Computed values

PET-OMat-S (machine-learned potential) gives NiPd$_5$Co$_6$ (space group Immm) (remark: doubtful: it relaxed to a cell whose proportions differ from the given one's by over 8%; without LO-TO splitting) a highest phonon wavenumber at q = 0 (without LO–TO splitting) of 234 1/cm.
PET-OMat-S (machine-learned potential) gives ordered NbGa$_{0.75}$Al$_{0.25}$ (space group Pmm2) a ΔH$_f$ of -0.3 eV atom⁻¹.
DFT (PBEsol) predicts that ordered Mg$_{0.5}$Hg$_{0.5}$Te (space group Aem2) has a directionally averaged hole effective mass (harmonic mean) of 0.194 mₑ and an energy difference ΔE with respect to the I-42d ordered configuration of -1.308 meV atom⁻¹.
MS-B86bl gives ScTe2 (space group Immm) (+1.5% uniaxial strain along [010]) an electronic density of states near the Fermi level (within about 0.2 eV) of 0.323 states/eV per atom.
hybrid DFT (HSE06) predicts that RhCr (space group Amm2) (remark: doubtful: it includes the strain energy of another functional's geometry) has a ΔH$_f$ of 0.5 eV atom⁻¹.
r2SCAN+D3(BJ) gives vanadium tetrafluoride (VF$_4$) (space group P2$_1$/c) (magnetic moments reversed on every other (001) plane) a calculated E$_g$^dir of 1.524 eV.
DFT (PBEsol) predicts that HgCdMg$_2$Te$_4$ (space group I-4) ((001) plane strained biaxially by +3%) has an average electron effective mass of 0.10 mₑ.
hybrid DFT (HSE06) gives Sr2Mn4PbSi3 (space group Amm2) (remark: doubtful: it includes the strain energy of another functional's geometry) a ΔH$_f$ of 0.0 eV atom⁻¹.
MS1 gives Al$_2$Fe$_5$Cr (space group I4/mmm) (+2.4% strain along the [001] axis, no transverse cell relaxation) a magnetic moment per atom of 0.5 μB/atom.
DFT (PBEsol) gives Ga$_3$Ru$_4$Mg (space group R-3m) (lattice fixed to that of MgCo$_4$Ga$_3$) an electronic density of states near the Fermi level (within about 0.2 eV) of 0.819 states/eV per atom.
hybrid DFT (HSE06) gives CuAg$_2$Sr$_2$O$_2$Se$_2$ (space group I4/mmm) (remark: doubtful: it includes the strain energy of another functional's geometry) a ΔH$_f$ of -1.3 eV atom⁻¹.
hybrid DFT (HSE06) predicts that SnCu$_6$TeS$_8$ (space group F-43m) has a calculated electronic band gap of 0.0 eV.
DFT (PBEsol) gives Cr$_2$Y$_2$Si$_3$ (space group C2/m) a ΔH$_f$ of -0.3 eV atom⁻¹.
DFT (r2SCAN) gives TaGdS$_4$ (space group C2/c) a calculated electronic band gap of 0.8 eV.
DFT (r2SCAN) gives La$_4$PS$_7$ (space group P-4m2) an electronic density of states near the Fermi level (within about 0.4 eV) of 0.163 states/eV per atom.
PET-OMat-S (machine-learned potential) predicts that Pt2CoSi (space group Fmmm) (remark: without LO-TO splitting) has a highest phonon wavenumber at q = 0 (without LO–TO splitting) of 359 1/cm.